Computed values

When As23 Ir8 S1 (space group Pm) is calculated with DFT (r2SCAN), the volume is 19.3 Å3/atom.
When Cu1 Rb1 Te3 (space group P21/c) is calculated with r²SCAN+rVV10, the net magnetization is 0.00 μ_B/atom.
We ran DFT (r2SCAN) on the (0001) surface of Ti2CO (space group R-3m) and found that its WF is 4.64 eV.
When Cr3 Ni12 Zn1 (space group P4/mmm) (elements: metals) is calculated with DFT (r2SCAN), the formation energy E_f of the most favorable swap defect between two different elements is -0.05 eV.
We ran DFT (r2SCAN) on the CsCl-type IrGa (1 1 0) surface (space group Pm-3m) and found that its WF is 5.05 eV.
When the Hf2 In3 Mg3 (1 1 2) surface (space group Pmmm) is calculated with learned potential, on a structure that it relaxed and DFT didn't, the ML-potential ΔE_ads(CO) on the ML-relaxed, not DFT-relaxed, structure is -1.47 eV.
When Co4 Ga1 Ru1 (space group C2/m) is calculated with DFT (r2SCAN), the mass per unit volume is 9.33 g/cm^3, the energy above the lowest-energy combination of other phases is 116 meV per atom, the cohesive energy is 4.65 eV/atom and the N(EF) is 0.84 per eV per atom.
We ran G₀W₀@HSE06 on antifluorite Mg2Ge (space group Fm-3m) (start: HSE06) and found that its minimum direct G0W0 band gap (HSE06 starting point) is 1.96 eV and its smallest vertical gap relative to the band gap Eg, both from HSE06-based G₀W₀ is 1.14 eV. As measured, it has a smallest direct gap of 1.6 eV (fluorite, Γ15 to Γ1 transition, from optical spectra).
We ran DFT (r2SCAN) on the (011) surface of LiNb5O8 (space group P21/c) and found that its surface energy σ is 0.54 J/m².
We ran DFT (r2SCAN) on Mo3 O36 Os1 Sc17 (space group P1) and found that its B0 is 182 GPa.
When boron incorporated on the zinc sublattice in Zn2SiO4 phase III is calculated with a hydrogen-like model (on r²SCAN's band mass) (remark: a hydrogen-like estimate), the EC − ED (HSE06) is 0.12 eV and the distance of the deepest charge transition level from the closer band edge, calculated with HSE06 is 0.12 eV.
When BaNiAl4 (space group Cmcm) is calculated with DFT (r2SCAN), the B0 is 60 GPa.
We ran DFT (r2SCAN) on Ti2Mn3Ge (space group R-3m) and found that its largest atom-resolved magnetic moment is 2.68 Bohr magnetons, its spontaneous magnetization is 0.14 T and its abs(P(EF)) is 10 %.
When CaAl2P2 (space group R-3m) is calculated with hybrid DFT (HSE06), the calculated smallest valence-to-conduction band separation at the same k-point is 2.38 eV, the mass per unit volume is 2.43 g/cm^3 and the energy above the lowest-energy combination of other phases is 22 meV per atom.
We ran r²SCAN, against HSE06's band edges on tin incorporated on the phosphorus sublattice in ordered In0.25Al0.75P (space group P-43m) and found that its EC − ED is 1.84 eV, its EA − EV is 1.16 eV and its energy separation between the deepest defect level and the nearest band edge is 1.16 eV.
When K1 O12 Th2 V3 (space group C2/c) is calculated with r²SCAN+U, the shear modulus of elasticity is 35 GPa and the E-modulus is 90 GPa.
When the In2 Pt5 (0 1 0) surface (space group Cccm) is calculated with DFT (r2SCAN), the surface energy σ is 1.40 J/m².
When La7 Nb24 O72 Pd1 (space group P1) is calculated with DFT (r2SCAN), the formation energy is -3.02 eV/atom.
When Pd1 Ta1 (space group P4/nmm) is calculated with DFT (PBEsol), the formation energy is -0.38 eV/atom.
We ran DFT (r2SCAN) on the Ag1 Ga3 Mg6 (0 1 0) surface (space group P21/m) (remark: on (010), nearest to Ga and Mg) and found that its dissociative adsorption barrier of gas-phase H2 (r2SCAN) is 0.766 eV and its ETS(H2 dissociation, r²SCAN) is 0.77 eV.
We ran r²SCAN+rVV10 on the Se4 Sn1 Zr1 (01-14) surface (space group P-3m1) and found that its surface energy σ is 0.45 J/m².
We ran r²SCAN+rVV10 on Ag1 Cs2 S4 Ta1 (space group Fddd) and found that its net magnetization is 0.00 μ_B/atom.
When the O4 Sn1 Ti1 (0 1 0) surface (space group Cmmm) is calculated with r²SCAN+U+rVV10, the surface energy σ is 1.28 J/m².
We ran DFT (r2SCAN) on the Ba1 Mn2 O3 (0 1 1) surface (space group Immm) and found that its surface energy σ is 0.80 J/m².
When Al1 P3 Si1 (space group Pnma) is calculated with hybrid DFT (HSE06), the calculated smallest valence-to-conduction band separation at the same k-point is 1.89 eV.
When As1 O3 Sc1 (space group R3m) is calculated with HSEsol, the volume is 14.1 Å3/atom.
When Mg1 O6 Te1 Ti1 (space group P42nm) is calculated with r²SCAN+U, the calculated smallest valence-to-conduction band separation at the same k-point is 2.46 eV.
When Ba1 Cu2 Se3 (space group P21/m) is calculated with r²SCAN+rVV10, the shear modulus of elasticity is 21 GPa and the E-modulus is 54 GPa.
When Hf15 Ni1 O32 (space group P1) is calculated with hybrid DFT (HSE06), the calculated electronic band gap is 2.64 eV.
When Ir2 La4 Te1 (space group R-3m) is calculated with r²SCAN+D4, the formation energy is -1.04 eV/atom.
When In1 Nd2 Te1 (space group R-3m) is calculated with DFT (r2SCAN), the formation energy is -1.11 eV/atom.
We ran r²SCANh on O32 Te7 W1 Zn8 (space group C2) and found that its volume is 11.0 Å3/atom.